DFT results

* HgZnSeTe [P3m1], Te_{i}⁰, cell size N_atoms = 32: r2SCAN largest shift of a host atom 0.609 Å
* TlFeS2 [C2/m], Tl_{i}⁰, cell size N_atoms = 32: r2SCAN (remark: doubtful) largest shift of a host atom 1.552 Å
* CsAgSiAs2 [C2/m], V_{Ag}⁰, cell size N_atoms = 30: r2SCAN largest shift of a host atom 0.242 Å
* ordered Sr0.75Ca0.25Al2 [P3m1], N_{i}⁰, cell size N_atoms = 36: r2SCAN largest shift of a host atom 0.178 Å
* Ca2BiTaO6 [R-3], O_{i}⁰, cell size N_atoms = 30: HSE06 (remark: doubtful: the cells may differ in a second way, such as a distortion that only some of them made, so their differences needn't come from the stated change) largest shift of a host atom 0.832 Å
* Pd3Al [I4/mcm], neutral C interstitial, 32-atom cell: r2SCAN largest shift of a host atom 0.206 Å
* SrGd2Al2O7 [I4/mmm], neutral O vacancy (site 2 of 3), 48-atom cell: PBEsol largest shift of a host atom 0.067 Å
* Ba2TiSnO6 [Amm2], Cu_{i}⁰, cell size N_atoms = 30: r2SCAN largest shift of a host atom 0.459 Å
* HfZrPd4In2 [P-6m2], Zr_{i}⁰, cell size N_atoms = 32: r2SCAN largest shift of a host atom 0.704 Å
* Sc2HfRu3 [P4/mmm], neutral H interstitial, 24-atom cell: r2SCAN largest shift of a host atom 0.116 Å
* CsNa2Bi [R-3m], neutral H interstitial, 32-atom cell: r2SCAN largest shift of a host atom 1.023 Å
* Ta3Mo3Al2C4 [P-3m1], V_{Ta}⁰ (3-fold site), cell size N_atoms = 48: r2SCAN (remark: doubtful: the cells may differ in a second way, such as a distortion that only some of them made, so their differences needn't come from the stated change) largest shift of a host atom 0.139 Å
* monteponite (cadmium oxide), O_{i}⁰, cell size N_atoms = 32: r2SCAN largest shift of a host atom 0.704 Å
* Ti4As3 [I-43d], As_{i}⁰, cell size N_atoms = 28: r2SCAN largest shift of a host atom 0.838 Å
* Rb3PoH [R-3m], O_{i}⁰, cell size N_atoms = 35: r2SCAN largest shift of a host atom 0.229 Å
* Y2Fe2CSi2 [C2/m], neutral Y-on-Fe antisite, 28-atom cell: r2SCAN largest shift of a host atom 0.394 Å
* Pb5CdS3Se3 [Pmm2], Cd_{i}⁰, cell size N_atoms = 24: r2SCAN largest shift of a host atom 1.224 Å
* Y5Ni2Bi [Fmmm], Ni_{i}⁰, cell size N_atoms = 32: r2SCAN largest shift of a host atom 0.447 Å
* LaCoAs2 [I4/mmm], V_{Co}⁰, cell size N_atoms = 32: r2SCAN (remark: doubtful: the cells may differ in a second way, such as a distortion that only some of them made, so their differences needn't come from the stated change) largest shift of a host atom 0.175 Å
* In2Al3N5 [I-4m2], neutral O interstitial, 50-atom cell: r2SCAN largest shift of a host atom 0.702 Å
* MgZr3Pd12 [P4/mmm], C_{i}⁰, cell size N_atoms = 32: r2SCAN largest shift of a host atom 0.185 Å
* Ga2Se3 [C2/m], neutral Se interstitial, 30-atom cell: r2SCAN+D3(BJ) largest shift of a host atom 0.745 Å
* BaGeOsO6 [P312], Cu_{i}⁰, cell size N_atoms = 27: r2SCAN largest shift of a host atom 0.431 Å
* SrAg3Se3 [R-3], neutral B interstitial, 28-atom cell: r2SCAN largest shift of a host atom 0.852 Å